Simulation summary

crystal	space group	theory	result	lab value
TiAg₂F₇	C2/c, #15	DFT-HSE06	maximum absolute local magnetic moment on Ag (atomic-sphere integration) 0.32 μB; maximum absolute local magnetic moment on F (atomic-sphere integration) 0.17 μB	-
Fe₂F₅·2H₂O	C2/c, #15	DFT-HSE06	maximum absolute local magnetic moment on Fe (atomic-sphere integration) 4.12 μB; maximum absolute local magnetic moment on F (atomic-sphere integration) 0.11 μB	Fe2F5(H2O)2 (phase not stated): ordered moment = 3.8 μB (for Fe, 4.2 K, Fe2+, neutron powder diffraction)
CaLaO₄	Cm, #8	DFT-HSE06	maximum absolute local magnetic moment on O (atomic-sphere integration) 0.34 μB	-
NiMnTeO6	P42nm	DFT-HSE06	maximum absolute local magnetic moment on Mn (atomic-sphere integration) 2.73 μB; maximum absolute local magnetic moment on Ni (atomic-sphere integration) 1.69 μB	-
TiFeMgO₄	P4₁, #76	DFT-HSE06	maximum absolute local magnetic moment on Fe (atomic-sphere integration) 3.45 μB	-
Zn2NiTeO6	C2/c	DFT-HSE06	maximum absolute local magnetic moment on Ni (atomic-sphere integration) 1.69 μB	-
Fe₃Ba₂O₈	P1̄, #2	DFT-HSE06	maximum absolute local magnetic moment on Fe (atomic-sphere integration) 3.30 μB; maximum absolute local magnetic moment on O (atomic-sphere integration) 0.12 μB	-
RhNiTeO₆	P4₂nm, #102	DFT-HSE06	maximum absolute local magnetic moment on Ni (atomic-sphere integration) 1.72 μB; maximum absolute local magnetic moment on Rh (atomic-sphere integration) 0.58 μB; maximum absolute local magnetic moment on O (atomic-sphere integration) 0.13 μB	-